With LAK on r2SCAN geometries, we obtain for a Ga atom (bonded to 5 O at 1.91 to 1.99 Å) in glassy Ga₂O₃ (quenched sample no. 8, free of defects) (remark: such values missed their lab check; a learned potential made the glass) a quadrupole coupling C_Q of ⁷¹Ga of 25.8 MHz. Calculations on a Ga atom (bonded to 6 O; to 5 O without the defect; 2.66 Å from the defect) at interstitial H (charge -1; as a hydroxyl; nearest metals Ga at 2.7 Å, Ga at 2.7 Å, In at 2.8 Å, In at 2.8 Å and Ga at 3.2 Å) in a-In-Ga-O (cation ratio In:Ga = 3:1) with r²SCAN (remark: such values missed their lab check; a learned potential made the glass; metals trap two of the electrons, and in HSE06 such forms are almost never as stable as charge +1; includes a lasting rearrangement of the glass) yield a quadrupole coupling C_Q of ⁷¹Ga of -22.5 MHz and a field-gradient asymmetry η of 0.37. Calculations on a Ga atom (bonded to 5 O; to 4 O without the defect; 2.32 Å from the defect) at interstitial H (charge -1; as a hydroxyl; nearest metals Ga at 2.3 Å, Ga at 2.5 Å, Ga at 2.6 Å, Ga at 2.7 Å and Ga at 2.9 Å) in a-In-Ga-O (cation ratio In:Ga = 1:5) with HSE06 on r2SCAN geometries (remark: such values missed their lab check; a learned potential made the glass; metals trap two of the electrons, and in HSE06 such forms are almost never as stable as charge +1; includes a lasting rearrangement of the glass) yield a quadrupole coupling C_Q of ⁷¹Ga of 8.5 MHz. With LAK on r2SCAN geometries, we obtain for a Ga atom (bonded to 4 O at 1.82 to 1.89 Å) in a-InGaZnO (In:Ga:Zn = 1:3:6) (quenched sample no. 8, free of defects) (remark: such values missed their lab check; a learned potential made the glass) a quadrupole coupling C_Q of ⁷¹Ga of -9.4 MHz. Calculations on a Ga atom (bonded to 5 O at 1.86 to 2.06 Å) in a-In-Ga-O (cation ratio In:Ga = 2:1) (quenched sample no. 3, free of defects) with LAK on r2SCAN geometries (remark: such values missed their lab check; a learned potential made the glass) yield a quadrupole coupling C_Q of ⁷¹Ga of 25.9 MHz. Calculations on a Ga atom (bonded to 4 O; 3.74 Å from the defect) at an O vacancy with one H 2.5 Å away (charge -1; as H on metal; the missing O was bonded to 2 Ga and 2 Zn; the metals nearest to the vacant site are Zn at 1.6 Å, Ga at 2.1 Å, Ga at 2.2 Å, Zn at 2.4 Å and Ga at 3.6 Å) in a-Ga-Zn-O (cation ratio Ga:Zn = 2:1) with r²SCAN (remark: such values missed their lab check; a learned potential made the glass; metals trap two of the electrons; the sign means little, as η is near 1) yield a quadrupole coupling C_Q of ⁷¹Ga of 13.7 MHz and a field-gradient asymmetry η of 0.91. With LAK on r2SCAN geometries, we obtain for a Ga atom (bonded to 4 O; 3.49 Å from the defect) at an O vacancy (charge 0; the missing O was bonded to 1 In, 2 Ga and 1 Zn; nearest metals Ga at 1.8 Å, In at 1.8 Å, Zn at 2.5 Å, Ga at 2.5 Å and Ga at 3.5 Å) in a-InGaZnO (In:Ga:Zn = 3:2:1) (remark: such values missed their lab check; a learned potential made the glass) a quadrupole coupling C_Q of ⁷¹Ga of 2.2 MHz. With r²SCAN, we obtain for a Ga atom (bonded to 5 O; 3.22 Å from the defect) at interstitial H (charge +1; as a hydroxyl; nearest metals Ga at 2.5 Å, In at 2.6 Å, Ga at 2.6 Å, Ga at 2.7 Å and In at 2.8 Å) in a-In-Ga-O (cation ratio In:Ga = 1:1) (remark: such values missed their lab check; a learned potential made the glass; includes a lasting rearrangement of the glass) a quadrupole coupling C_Q of ⁷¹Ga of -17.8 MHz and a field-gradient asymmetry η of 0.68. With LAK on r2SCAN geometries, we obtain for a Ga atom (bonded to 4 O; 2.58 Å from the defect) at interstitial H (charge +1; as a hydroxyl; nearest metals Zn at 2.5 Å, Ga at 2.5 Å, Ga at 2.5 Å, Ga at 2.6 Å and Zn at 2.8 Å) in a-Ga-Zn-O (cation ratio Ga:Zn = 1:1) (remark: such values missed their lab check; a learned potential made the glass; includes a lasting rearrangement of the glass) a quadrupole coupling C_Q of ⁷¹Ga of 9.0 MHz. With HSE06 on r2SCAN geometries, we obtain for a Ga atom (with a share of the trapped electrons; neighbours O at 1.94, 1.94, 1.95 and 2.22 Å; nearest metal Ga at 2.42 Å; 1.72 Å from the defect) at an O vacancy (charge 0; the missing O was bonded to 3 Ga; nearest metals Ga at 1.2 Å, Ga at 1.7 Å, Ga at 3.0 Å, Zn at 3.1 Å and Ga at 3.5 Å) in amorphous In-Ga-Zn oxide (In:Ga:Zn = 1:4:1) (remark: such values missed their lab check; a learned potential made the glass) a quadrupole coupling C_Q of ⁷¹Ga of -19.6 MHz and a field-gradient asymmetry η of 0.29. Calculations on a Ga atom (bonded to 4 O at 1.82 to 1.91 Å) (the lower in coupling of 2 such) in a-In-Ga-O (cation ratio In:Ga = 1:2) (quenched sample no. 3, free of defects) with r2SCAN with semicore states (remark: such values missed their lab check; a learned potential made the glass) yield a quadrupole coupling C_Q of ⁷¹Ga of -15.7 MHz. Calculations on a Ga atom (bonded to 4 O; 3.85 Å from the defect) at an O vacancy (charge 0; the missing O was bonded to 2 Ga and 1 Zn; nearest metals Zn at 1.5 Å, Ga at 1.9 Å, Ga at 2.4 Å, Ga at 2.9 Å and Zn at 3.2 Å) in amorphous Ga-Zn oxide (Ga:Zn = 1:2) with LAK on r2SCAN geometries (remark: such values missed their lab check; a learned potential made the glass; includes a lasting rearrangement of the glass) yield a quadrupole coupling C_Q of ⁷¹Ga of 23.1 MHz. With r2SCAN with semicore states, we obtain for a Ga atom (bonded to 4 O at 1.83 to 1.86 Å) (the higher in coupling of 2 such) in a-Ga-Zn-O (cation ratio Ga:Zn = 1:5) (quenched sample no. 4, free of defects) (remark: such values missed their lab check; a learned potential made the glass) a quadrupole coupling C_Q of ⁷¹Ga of -15.1 MHz. With HSE06 on r2SCAN geometries, we obtain for a Ga atom (with a share of the trapped electrons; neighbours O at 1.90, 1.90 and 1.95 Å; nearest metal Ga at 2.56 Å; 1.46 Å from the defect) at an O vacancy with one H 2.9 Å away (charge -1; as H on metal; the missing O was bonded to 3 Ga; the metals nearest to the vacant site are Ga at 1.5 Å, Ga at 1.6 Å, Ga at 2.1 Å, Ga at 3.1 Å and Ga at 3.5 Å) in a-Ga-Zn-O (cation ratio Ga:Zn = 5:1) (remark: such values missed their lab check; a learned potential made the glass; metals trap two of the electrons) a quadrupole coupling C_Q of ⁷¹Ga of -15.1 MHz and a field-gradient asymmetry η of 0.73. Calculations on a Ga atom (bonded to 4 O; 3.30 Å from the defect) at an O vacancy holding two H (charge 0; as two H on metals; the missing O was bonded to 1 In, 1 Ga and 1 Zn; nearest metals Zn at 1.8 Å, Ga at 2.1 Å, In at 2.6 Å, Ga at 3.1 Å and Ga at 3.2 Å) in a-InGaZnO (In:Ga:Zn = 1:2:1) with r²SCAN (remark: such values missed their lab check; a learned potential made the glass) yield a quadrupole coupling C_Q of ⁷¹Ga of 9.4 MHz and a field-gradient asymmetry η of 0.83. With HSE06 on r2SCAN geometries, we obtain for a Ga atom (bonded to 5 O; 2.90 Å from the defect) at interstitial H (charge -1; as a hydroxyl; nearest metals Zn at 2.3 Å, In at 2.5 Å, Zn at 2.6 Å, In at 2.8 Å and In at 2.8 Å) in a-InGaZnO (In:Ga:Zn = 2:1:3) (remark: such values missed their lab check; a learned potential made the glass; it may ionize in a larger cell; metals trap two of the electrons, and in HSE06 such forms are almost never as stable as charge +1) a quadrupole coupling C_Q of ⁷¹Ga of 17.8 MHz. With HSE06 on r2SCAN geometries, we obtain for a Ga atom (bonded to 4 O; 3.92 Å from the defect) at an O vacancy (charge 0; the missing O was bonded to 1 In, 1 Ga and 2 Zn; nearest metals In at 1.5 Å, Zn at 1.8 Å, Ga at 2.0 Å, Zn at 2.5 Å and Ga at 3.6 Å) in a-InGaZnO (In:Ga:Zn = 1:3:2) (remark: such values missed their lab check; a learned potential made the glass) a quadrupole coupling C_Q of ⁷¹Ga of 19.2 MHz. With r2SCAN with semicore states, we obtain for a Ga atom (bonded to 4 O at 1.82 to 1.89 Å) in a-InGaZnO (In:Ga:Zn = 3:1:1) (quenched sample no. 7, free of defects) (remark: such values missed their lab check; a learned potential made the glass; the sign means little, as η is near 1) a quadrupole coupling C_Q of ⁷¹Ga of -15.2 MHz. Calculations on a Ga atom (neighbours O at 1.90, 1.91, 1.92, 1.98, 2.18 and 2.28 Å; nearest metal In at 2.93 Å; 2.86 Å from the defect) at interstitial H (charge +1; as a hydroxyl; nearest metals Ga at 2.4 Å, Ga at 2.5 Å, In at 2.7 Å, Ga at 2.9 Å and Ga at 3.0 Å) in amorphous In-Ga-Zn oxide (In:Ga:Zn = 2:3:1) with r²SCAN (remark: such values missed their lab check; a learned potential made the glass; the sign means little, as η is near 1) yield a quadrupole coupling C_Q of ⁷¹Ga of 19.4 MHz and a field-gradient asymmetry η of 0.96. Calculations on a Ga atom (neighbours O at 1.83, 1.90 and 1.91 Å; H at 1.52 Å; nearest metal Zn at 2.85 Å; 1.52 Å from the defect) at an O vacancy holding one H (charge -1; as H on metal; the missing O was bonded to 1 In, 1 Ga and 1 Zn; nearest metals Zn at 1.7 Å, In at 1.9 Å, Ga at 2.3 Å, Ga at 2.6 Å and Ga at 3.1 Å) in glassy InGaZnO₄ with HSE06 on r2SCAN geometries (remark: such values missed their lab check; a learned potential made the glass; it may ionize in a larger cell; metals trap two of the electrons, and in HSE06 such forms are almost never as stable as charge +1) yield a quadrupole coupling C_Q of ⁷¹Ga of -37.0 MHz and a field-gradient asymmetry η of 0.43. Calculations on a Ga atom (bonded to 5 O; 2.39 Å from the defect) at interstitial H (charge +1; as a hydroxyl; nearest metals Zn at 2.4 Å, Ga at 2.4 Å, Zn at 2.6 Å, In at 2.7 Å and Ga at 2.8 Å) in a-InGaZnO (In:Ga:Zn = 1:1:4) with r²SCAN (remark: such values missed their lab check; a learned potential made the glass; includes a lasting rearrangement of the glass) yield a quadrupole coupling C_Q of ⁷¹Ga of 8.8 MHz and a field-gradient asymmetry η of 0.45. With LAK on r2SCAN geometries, we obtain for a Ga atom (bonded to 4 O; 3.53 Å from the defect) at an O vacancy holding one H (charge -1; as H on metal; the missing O was bonded to 1 In and 2 Zn; nearest metals Zn at 1.8 Å, Zn at 2.0 Å, In at 2.1 Å, In at 3.3 Å and Ga at 3.4 Å) in a-InGaZnO (In:Ga:Zn = 3:1:2) (remark: such values missed their lab check; a learned potential made the glass; it may ionize in a larger cell; metals trap two of the electrons, and in HSE06 such forms are almost never as stable as charge +1) a quadrupole coupling C_Q of ⁷¹Ga of 13.0 MHz. With LAK on r2SCAN geometries, we obtain for a Ga atom (bonded to 4 O; 3.00 Å from the defect) at interstitial H (charge +1; as a hydroxyl; nearest metals Zn at 2.4 Å, In at 2.6 Å, In at 2.7 Å, Zn at 2.9 Å and Zn at 3.0 Å) in amorphous In-Ga-Zn oxide (In:Ga:Zn = 1:1:2) (remark: such values missed their lab check; a learned potential made the glass) a quadrupole coupling C_Q of ⁷¹Ga of -16.1 MHz.